Computed values

C15 Co₂Zr; WC; electronic density of states near the Fermi level (within about 0.2 eV): 1.256 states/eV per atom
LaTiNi2Ge2 (space group P-3m1), +1% biaxial strain in the (0001) plane; r2SCAN; electronic density of states near the Fermi level (within about 0.2 eV): 0.614 states/eV per atom; E(ε) − E(0): 2.881 meV per atom; average in-plane stress (tensile positive): 2.714 GPa